Compound & System & Functional & Remark & Result \\
\hline
non-crystalline In-Zn oxide of metal composition In:Zn = 2:1 & O atom (neighbours Zn at 1.88 Å (which has 3 O), In at 2.04 Å (6 O), In at 2.13 Å (5 O)), quenched, defect-free, sample ID 6, 1 eV broadening applied, energy calibrant: measured ZnO peak & LAK with a full core hole on r2SCAN geometries & such values missed their lab check; a learned potential made the glass & onset of the O K-edge absorption (where the cross-section reaches 0.25 Mb) 531.18 eV; centroid of the O K-edge absorption (over 528 to 548 eV) 538.37 eV; peak energy of the O K-edge absorption (1st of 3 peaks) 532.8 eV; peak energy of the O K-edge absorption (2nd of 3 peaks) 536.4 eV; peak energy of the O K-edge absorption (3rd of 3 peaks) 540.4 eV \\
amorphous In-Ga-Zn oxide (In:Ga:Zn = 2:1:3) & O atom (of a hydroxyl; neighbours Zn at 2.06 Å (which has 4 O), In at 2.28 Å (5 O), In at 2.38 Å (5 O); H at 0.981 Å; 0.98 Å from the defect) at interstitial H (charge +1; as a hydroxyl; nearest metals Zn at 2.4 Å, In at 2.7 Å, In at 2.7 Å, Zn at 2.9 Å and Zn at 3.0 Å), 1 eV broadening, energy scale calibrated to ZnO's measured peak & r2SCAN with half a core hole & such values missed their lab check; a learned potential made the glass & onset of the O K-edge absorption (where the cross-section reaches 0.25 Mb) 533.36 eV; centroid of the O K-edge absorption (over 528 to 548 eV) 539.75 eV; peak energy of the O K-edge absorption (1st of 2 peaks) 535.3 eV; peak energy of the O K-edge absorption (2nd of 2 peaks) 538.8 eV \\
amorphous mixed oxide of indium, gallium and zinc in the atomic proportions 4:1:1 & O atom (of a hydroxyl; neighbours Ga at 1.92 Å (which has 5 O), In at 2.08 Å (5 O); H at 0.980 Å; 0.98 Å from the defect) at interstitial H (charge +1; as a hydroxyl; nearest metals Zn at 2.3 Å, Ga at 2.5 Å, In at 2.6 Å, In at 3.4 Å and In at 3.4 Å), smeared by 1 eV, energy axis anchored to the peak position measured for ZnO & LAK with a full core hole on r2SCAN geometries & such values missed their lab check; a learned potential made the glass; includes a lasting rearrangement of the glass & onset of the O K-edge absorption (where the cross-section reaches 0.25 Mb) 533.42 eV; centroid of the O K-edge absorption (over 528 to 548 eV) 539.49 eV; peak energy of the O K-edge absorption (1st of 2 peaks) 536.9 eV; peak energy of the O K-edge absorption (2nd of 2 peaks) 538.8 eV \\
non-crystalline In-Zn oxide of metal composition In:Zn = 5:1 & O atom (neighbours In at 2.08 Å (which has 5 O), In at 2.12 Å (5 O), In at 2.15 Å (6 O); 3.88 Å from the defect) at an O vacancy (charge 0; the missing O was bonded to 3 In; nearest metals In at 1.6 Å, In at 1.7 Å, In at 2.0 Å and In at 3.8 Å), smeared by 1 eV, energy axis anchored to the peak position measured for ZnO & r2SCAN with half a core hole & such values missed their lab check; a learned potential made the glass & onset of the O K-edge absorption (where the cross-section reaches 0.25 Mb) 530.85 eV; centroid of the O K-edge absorption (over 528 to 548 eV) 538.65 eV; peak energy of the O K-edge absorption (1st of 4 peaks) 534.8 eV; peak energy of the O K-edge absorption (2nd of 4 peaks) 536.9 eV; peak energy of the O K-edge absorption (3rd of 4 peaks) 539.2 eV; peak energy of the O K-edge absorption (4th of 4 peaks) 543.6 eV \\
amorphous In-Ga oxide (In:Ga = 1:1) & O atom (neighbours Ga at 1.94 Å (which has 4 O), Ga at 1.95 Å (4 O), Ga at 2.17 Å (5 O), In at 2.25 Å (5 O)), defect-free, quenched sample 8, 1 eV broadening, energy scale calibrated to ZnO's measured peak & r2SCAN with half a core hole & such values missed their lab check; a learned potential made the glass & onset of the O K-edge absorption (where the cross-section reaches 0.25 Mb) 532.92 eV; centroid of the O K-edge absorption (over 528 to 548 eV) 538.62 eV; peak energy of the O K-edge absorption (1st of 2 peaks) 535.4 eV; peak energy of the O K-edge absorption (2nd of 2 peaks) 538.2 eV \\
amorphous Ga-Zn oxide (Ga:Zn = 1:2) & O atom (neighbours Zn at 1.84 Å (which has 3 O), Zn at 1.98 Å (4 O), Zn at 2.00 Å (4 O), Zn at 2.02 Å (4 O); 3.3 Å from the defect) at an O vacancy (charge +2; the missing O was bonded to 4 Zn; nearest metals Zn at 2.4 Å, Zn at 2.5 Å, Zn at 2.7 Å, Zn at 2.8 Å and Zn at 3.2 Å), 1 eV broadening, energy scale calibrated to ZnO's measured peak & r2SCAN with half a core hole & such values missed their lab check; a learned potential made the glass & onset of the O K-edge absorption (where the cross-section reaches 0.25 Mb) 531.79 eV; centroid of the O K-edge absorption (over 528 to 548 eV) 539.07 eV; peak energy of the O K-edge absorption (1st of 3 peaks) 533.5 eV; peak energy of the O K-edge absorption (2nd of 3 peaks) 536.2 eV; peak energy of the O K-edge absorption (3rd of 3 peaks) 545.6 eV \\
amorphous InGaZnO$_4$ with a low mass density of 5.24 g cm⁻³ & O atom (neighbours Ga at 1.86 Å (which has 4 O), Zn at 1.99 Å (5 O), Zn at 2.06 Å (5 O), In at 2.34 Å (6 O)), quenched, defect-free, sample ID 5, 1 eV broadening applied, energy calibrant: measured ZnO peak & r2SCAN with a full core hole & such values missed their lab check; a learned potential made the glass & onset of the O K-edge absorption (where the cross-section reaches 0.25 Mb) 532.20 eV; centroid of the O K-edge absorption (over 528 to 548 eV) 538.56 eV; peak energy of the O K-edge absorption (1st of 2 peaks) 534.6 eV; peak energy of the O K-edge absorption (2nd of 2 peaks) 538.5 eV \\
amorphous mixed oxide of indium, gallium and zinc in the atomic proportions 2:3:1 & O atom (neighbours In at 2.10 Å (which has 5 O), In at 2.13 Å (5 O), In at 2.22 Å (6 O), In at 2.31 Å (6 O)), quenched, defect-free, sample ID 2, 1 eV broadening applied, energy calibrant: measured ZnO peak & r2SCAN with half a core hole & such values missed their lab check; a learned potential made the glass & onset of the O K-edge absorption (where the cross-section reaches 0.25 Mb) 531.78 eV; centroid of the O K-edge absorption (over 528 to 548 eV) 538.40 eV; peak energy of the O K-edge absorption (1st of 4 peaks) 533.2 eV; peak energy of the O K-edge absorption (2nd of 4 peaks) 537.3 eV; peak energy of the O K-edge absorption (3rd of 4 peaks) 538.9 eV; peak energy of the O K-edge absorption (4th of 4 peaks) 544.5 eV \\
amorphous mixed oxide of indium, gallium and zinc in the atomic proportions 3:1:1 & O atom (neighbours Zn at 2.12 Å (which has 5 O), In at 2.12 Å (6 O), In at 2.13 Å (6 O), Zn at 2.14 Å (6 O)), quenched, defect-free, sample ID 8, 1 eV broadening applied, energy calibrant: measured ZnO peak & LAK with a full core hole on r2SCAN geometries & such values missed their lab check; a learned potential made the glass & onset of the O K-edge absorption (where the cross-section reaches 0.25 Mb) 531.32 eV; centroid of the O K-edge absorption (over 528 to 548 eV) 538.43 eV; peak energy of the O K-edge absorption (1st of 2 peaks) 533.2 eV; peak energy of the O K-edge absorption (2nd of 2 peaks) 539.3 eV \\
non-crystalline Ga-Zn oxide of metal composition Ga:Zn = 1:5 & O atom (neighbours Ga at 1.79 Å (which has 4 O), Zn at 1.92 Å (4 O), Zn at 1.93 Å (4 O)), quenched, defect-free, sample ID 2, 1 eV broadening applied, energy calibrant: measured ZnO peak & r2SCAN with half a core hole & such values missed their lab check; a learned potential made the glass & onset of the O K-edge absorption (where the cross-section reaches 0.25 Mb) 532.09 eV; centroid of the O K-edge absorption (over 528 to 548 eV) 539.00 eV; peak energy of the O K-edge absorption (1st of 2 peaks) 536.7 eV; peak energy of the O K-edge absorption (2nd of 2 peaks) 543.5 eV \\
amorphous In-Ga oxide (In:Ga = 1:2) & O atom (neighbours Ga at 1.82 Å (which has 4 O), Ga at 1.84 Å (4 O), In at 2.52 Å (6 O)), defect-free, quenched sample 7, 1 eV broadening, energy scale calibrated to ZnO's measured peak & r2SCAN with a full core hole & such values missed their lab check; a learned potential made the glass & onset of the O K-edge absorption (where the cross-section reaches 0.25 Mb) 532.12 eV; centroid of the O K-edge absorption (over 528 to 548 eV) 538.15 eV; peak energy of the O K-edge absorption (1st of 2 peaks) 533.7 eV; peak energy of the O K-edge absorption (2nd of 2 peaks) 536.7 eV \\
amorphous mixed oxide of indium, gallium and zinc in the atomic proportions 1:4:1 & O atom (neighbours Ga at 1.83 Å (which has 4 O), Ga at 1.87 Å (5 O), Ga at 2.26 Å (6 O)), quenched, defect-free, sample ID 8, 1 eV broadening applied, energy calibrant: measured ZnO peak & LAK with a full core hole on r2SCAN geometries & such values missed their lab check; a learned potential made the glass & onset of the O K-edge absorption (where the cross-section reaches 0.25 Mb) 532.04 eV; centroid of the O K-edge absorption (over 528 to 548 eV) 538.39 eV; peak energy of the O K-edge absorption (1st of 3 peaks) 534.9 eV; peak energy of the O K-edge absorption (2nd of 3 peaks) 540.0 eV; peak energy of the O K-edge absorption (3rd of 3 peaks) 545.5 eV \\
amorphous mixed oxide of indium, gallium and zinc in the atomic proportions 3:2:1 & O atom (neighbours Zn at 1.92 Å (which has 5 O), In at 2.14 Å (5 O), In at 2.28 Å (6 O), In at 2.44 Å (5 O)), quenched, defect-free, sample ID 4, 1 eV broadening applied, energy calibrant: measured ZnO peak & r2SCAN with a full core hole & such values missed their lab check; a learned potential made the glass & onset of the O K-edge absorption (where the cross-section reaches 0.25 Mb) 531.68 eV; centroid of the O K-edge absorption (over 528 to 548 eV) 538.22 eV; peak energy of the O K-edge absorption (1st of 4 peaks) 534.2 eV; peak energy of the O K-edge absorption (2nd of 4 peaks) 536.5 eV; peak energy of the O K-edge absorption (3rd of 4 peaks) 540.6 eV; peak energy of the O K-edge absorption (4th of 4 peaks) 544.7 eV \\
amorphous In-Ga-Zn oxide (In:Ga:Zn = 1:1:2) & O atom (neighbours Ga at 1.89 Å (which has 4 O), Zn at 1.92 Å (4 O), In at 2.08 Å (5 O)), defect-free, quenched sample 5, 1 eV broadening, energy scale calibrated to ZnO's measured peak & LAK with a full core hole on r2SCAN geometries & such values missed their lab check; a learned potential made the glass & onset of the O K-edge absorption (where the cross-section reaches 0.25 Mb) 531.88 eV; centroid of the O K-edge absorption (over 528 to 548 eV) 538.58 eV; peak energy of the O K-edge absorption (1st of 2 peaks) 534.6 eV; peak energy of the O K-edge absorption (2nd of 2 peaks) 537.2 eV \\
amorphous In-Ga-Zn oxide (In:Ga:Zn = 2:2:1) & O atom (neighbours Ga at 1.86 Å (which has 4 O), Ga at 1.88 Å (4 O), In at 2.18 Å (5 O)), defect-free, quenched sample 6, 1 eV broadening, energy scale calibrated to ZnO's measured peak & r2SCAN with half a core hole & such values missed their lab check; a learned potential made the glass & onset of the O K-edge absorption (where the cross-section reaches 0.25 Mb) 532.40 eV; centroid of the O K-edge absorption (over 528 to 548 eV) 539.20 eV; peak energy of the O K-edge absorption (1st of 2 peaks) 539.1 eV; peak energy of the O K-edge absorption (2nd of 2 peaks) 546.1 eV \\
Ga$_2$O$_3$ (amorphous) & O atom (neighbours Ga at 1.84 Å (which has 4 O), Ga at 1.88 Å (5 O), Ga at 1.89 Å (4 O)), quenched, defect-free, sample ID 5, 1 eV broadening applied, energy calibrant: measured ZnO peak & r2SCAN with half a core hole & such values missed their lab check; a learned potential made the glass & onset of the O K-edge absorption (where the cross-section reaches 0.25 Mb) 533.66 eV; centroid of the O K-edge absorption (over 528 to 548 eV) 539.28 eV; peak energy of the O K-edge absorption (1st of 3 peaks) 535.8 eV; peak energy of the O K-edge absorption (2nd of 3 peaks) 538.5 eV; peak energy of the O K-edge absorption (3rd of 3 peaks) 544.3 eV \\
amorphous In-Ga-Zn oxide (In:Ga:Zn = 1:3:6) & O atom (of a hydroxyl; neighbours Zn at 2.02 Å (which has 4 O), Zn at 2.08 Å (4 O), In at 2.46 Å (5 O); H at 0.989 Å; 0.99 Å from the defect) at interstitial H (charge +1; as a hydroxyl; nearest metals Zn at 2.2 Å, Zn at 2.4 Å, Ga at 2.4 Å, In at 2.7 Å and Zn at 2.8 Å), 1 eV broadening, energy scale calibrated to ZnO's measured peak & r2SCAN with half a core hole & such values missed their lab check; a learned potential made the glass & onset of the O K-edge absorption (where the cross-section reaches 0.25 Mb) 533.05 eV; centroid of the O K-edge absorption (over 528 to 548 eV) 539.83 eV; peak energy of the O K-edge absorption (1st of 2 peaks) 540.2 eV; peak energy of the O K-edge absorption (2nd of 2 peaks) 546.7 eV \\
amorphous mixed oxide of indium, gallium and zinc in the atomic proportions 1:2:1 & O atom (neighbours Ga at 1.85 Å (which has 4 O), Ga at 1.95 Å (4 O), Ga at 1.97 Å (4 O); 2.09 Å from the defect) at an O vacancy (charge +2; the missing O was bonded to 2 Ga and 1 Zn; nearest metals Ga at 1.9 Å, Zn at 2.3 Å, Ga at 2.6 Å, Zn at 3.2 Å and Zn at 3.2 Å), smeared by 1 eV, energy axis anchored to the peak position measured for ZnO & LAK with a full core hole on r2SCAN geometries & such values missed their lab check; a learned potential made the glass & onset of the O K-edge absorption (where the cross-section reaches 0.25 Mb) 531.82 eV; centroid of the O K-edge absorption (over 528 to 548 eV) 538.58 eV; peak energy of the O K-edge absorption (1st of 3 peaks) 534.2 eV; peak energy of the O K-edge absorption (2nd of 3 peaks) 537.2 eV; peak energy of the O K-edge absorption (3rd of 3 peaks) 541.1 eV \\
non-crystalline In-Ga oxide of metal composition In:Ga = 2:1 & O atom (neighbours Ga at 1.90 Å (which has 4 O), In at 2.10 Å (5 O), In at 2.21 Å (5 O)), quenched, defect-free, sample ID 3, 1 eV broadening applied, energy calibrant: measured ZnO peak & r2SCAN with a full core hole & such values missed their lab check; a learned potential made the glass & onset of the O K-edge absorption (where the cross-section reaches 0.25 Mb) 531.63 eV; centroid of the O K-edge absorption (over 528 to 548 eV) 538.38 eV; peak energy of the O K-edge absorption (1st of 2 peaks) 533.6 eV; peak energy of the O K-edge absorption (2nd of 2 peaks) 538.5 eV \\
non-crystalline In-Ga oxide of metal composition In:Ga = 3:1 & O atom (neighbours Ga at 1.90 Å (which has 6 O), In at 2.11 Å (5 O), In at 2.18 Å (6 O)), quenched, defect-free, sample ID 7, 1 eV broadening applied, energy calibrant: measured ZnO peak & r2SCAN with half a core hole & such values missed their lab check; a learned potential made the glass & onset of the O K-edge absorption (where the cross-section reaches 0.25 Mb) 531.40 eV; centroid of the O K-edge absorption (over 528 to 548 eV) 538.57 eV; peak energy of the O K-edge absorption (1st of 3 peaks) 533.3 eV; peak energy of the O K-edge absorption (2nd of 3 peaks) 538.6 eV; peak energy of the O K-edge absorption (3rd of 3 peaks) 540.6 eV \\
amorphous mixed oxide of indium, gallium and zinc in the atomic proportions 1:3:2 & O atom (neighbours Ga at 1.85 Å (which has 4 O), Zn at 1.93 Å (4 O), In at 2.12 Å (4 O); 2.63 Å from the defect) at an O vacancy (charge +2; the missing O was bonded to 2 Ga; nearest metals Ga at 1.6 Å, Ga at 2.7 Å, Zn at 2.8 Å, Ga at 3.1 Å and In at 3.5 Å), smeared by 1 eV, energy axis anchored to the peak position measured for ZnO & r2SCAN with a full core hole & such values missed their lab check; a learned potential made the glass; includes a lasting rearrangement of the glass & onset of the O K-edge absorption (where the cross-section reaches 0.25 Mb) 531.86 eV; centroid of the O K-edge absorption (over 528 to 548 eV) 538.44 eV; peak energy of the O K-edge absorption (1st of 3 peaks) 533.6 eV; peak energy of the O K-edge absorption (2nd of 3 peaks) 536.5 eV; peak energy of the O K-edge absorption (3rd of 3 peaks) 542.2 eV \\
non-crystalline Ga-Zn oxide of metal composition Ga:Zn = 2:1 & O atom (neighbours Ga at 1.90 Å (which has 4 O), Ga at 1.90 Å (4 O), Ga at 2.01 Å (5 O), Zn at 2.22 Å (5 O); 2.72 Å from the defect) at an O vacancy (charge +2; the missing O was bonded to 2 Ga and 1 Zn; nearest metals Zn at 2.4 Å, Ga at 2.5 Å, Ga at 2.8 Å, Ga at 2.9 Å and Zn at 3.3 Å), smeared by 1 eV, energy axis anchored to the peak position measured for ZnO & r2SCAN with a full core hole & such values missed their lab check; a learned potential made the glass & onset of the O K-edge absorption (where the cross-section reaches 0.25 Mb) 532.92 eV; centroid of the O K-edge absorption (over 528 to 548 eV) 538.82 eV; peak energy of the O K-edge absorption (1st of 4 peaks) 534.5 eV; peak energy of the O K-edge absorption (2nd of 4 peaks) 537.3 eV; peak energy of the O K-edge absorption (3rd of 4 peaks) 539.4 eV; peak energy of the O K-edge absorption (4th of 4 peaks) 543.0 eV \\
non-crystalline In-Zn oxide of metal composition In:Zn = 1:1 & O atom (neighbours Zn at 1.92 Å (which has 4 O), In at 2.16 Å (6 O), In at 2.26 Å (5 O), In at 2.28 Å (6 O)), quenched, defect-free, sample ID 7, 1 eV broadening applied, energy calibrant: measured ZnO peak & r2SCAN with a full core hole & such values missed their lab check; a learned potential made the glass & onset of the O K-edge absorption (where the cross-section reaches 0.25 Mb) 531.70 eV; centroid of the O K-edge absorption (over 528 to 548 eV) 538.41 eV; peak energy of the O K-edge absorption (1st of 3 peaks) 533.6 eV; peak energy of the O K-edge absorption (2nd of 3 peaks) 539.9 eV; peak energy of the O K-edge absorption (3rd of 3 peaks) 544.9 eV \\
non-crystalline Ga-Zn oxide of metal composition Ga:Zn = 5:1 & O atom (neighbours Ga at 1.80 Å (which has 4 O), Ga at 1.87 Å (4 O), Ga at 2.17 Å (5 O)), quenched, defect-free, sample ID 5, 1 eV broadening applied, energy calibrant: measured ZnO peak & r2SCAN with a full core hole & such values missed their lab check; a learned potential made the glass & onset of the O K-edge absorption (where the cross-section reaches 0.25 Mb) 532.34 eV; centroid of the O K-edge absorption (over 528 to 548 eV) 538.85 eV; peak energy of the O K-edge absorption (1st of 4 peaks) 534.5 eV; peak energy of the O K-edge absorption (2nd of 4 peaks) 537.2 eV; peak energy of the O K-edge absorption (3rd of 4 peaks) 538.8 eV; peak energy of the O K-edge absorption (4th of 4 peaks) 545.6 eV \\